First-principles data

At the HSE level, gold-site copper in BaAu₂Sn (#194) (doped with 6.25% copper) shows a density of states within about 0.4 eV of the Fermi energy of 0.366 states/eV per atom. At the GGA-PBEsol level, a neutral zinc vacancy defect in Mg₄Zn₃ (#191) (42 atoms per supercell) shows a density of states within about 0.4 eV of the Fermi energy of 0.338 states/eV per atom. At the LDA level, Ca₂In₈Ga (#65) shows a density of states within about 0.4 eV of the Fermi energy of 0.467 states/eV per atom. According to HSE, vanadium (V) (#229) has a density of states within about 0.4 eV of the Fermi energy of 1.301 states/eV per atom. According to HSE, arsenic-site germanium in BaPt₂As₂ (#139) (1 of 10 replaced) has a density of states within about 0.4 eV of the Fermi energy of 0.370 states/eV per atom. At the r²SCAN+SOC level, Nb2WMo8 (C2/m) shows a density of states within about 0.4 eV of the Fermi energy of 0.494 states/eV per atom. According to HISS, Al substituting for Ge (site 1 of 2) in Mn3Fe3Ge2 (P-6m2) (1 in 6) (remark: doubtful: the cells may be in different spin or electronic states, so their differences needn't come from the stated change) has a density of states within about 0.4 eV of the Fermi energy of 0.242 states/eV per atom, a spin polarisation near the Fermi level of -1.27 %, a cell spin magnetic moment of 59.41 μ_B and a maximum site-projected spin moment of 4.041 μ_B. At the GGA-PBEsol level, gold-site lead in purple gold (AuAl₂) (1 of 16 replaced) (remark: doubtful) shows a density of states within about 0.4 eV of the Fermi energy of 0.289 states/eV per atom. According to r²SCAN, Hf₃PdNiCuAl₃ (#174) has a density of states within about 0.4 eV of the Fermi energy of 0.514 states/eV per atom. According to LDA, Zr substituting for La in LaPd7 (Fm-3m) (1 in 4) has a density of states within about 0.4 eV of the Fermi energy of 1.059 states/eV per atom. According to rev-vdW-DF2, Nb₄AuZnC₂ (#187) has a density of states within about 0.4 eV of the Fermi energy of 0.495 states/eV per atom. At the HISS level, a neutral platinum vacancy defect in Fe₂PtNi (#139) (32 atoms per supercell) shows a density of states within about 0.4 eV of the Fermi energy of 0.277 states/eV per atom, a spin polarisation near the Fermi level of -36.57 % and a maximum site-projected spin moment of 3.409 μ_B. According to GGA-PBEsol, vanadium-site molybdenum in L12 VPd₃ (doped with 25% molybdenum) (remark: doubtful: the average over energy may be far from the value at the Fermi level itself, and can even change the other way) has a density of states within about 0.4 eV of the Fermi energy of 0.988 states/eV per atom and a spin polarisation near the Fermi level of 72.00 %. At the GGA-PBEsol level, Si substituting for C (site 5 of 5) in TaNb9C5 (P3m1) (20% Si) shows a density of states within about 0.4 eV of the Fermi energy of 0.569 states/eV per atom. According to HSE12s, a neutral barium vacancy defect in BaSnZnSb₂ (#9) (30 atoms per supercell) (remark: doubtful) has a density of states within about 0.4 eV of the Fermi energy of 0.169 states/eV per atom. At the r²SCAN+SOC level, a neutral Zn-on-Pd antisite (next to 8 Pd and 4 Zn) in Pd8Zn2As (Immm) (33-atom cell) shows a density of states within about 0.4 eV of the Fermi energy of 0.373 states/eV per atom.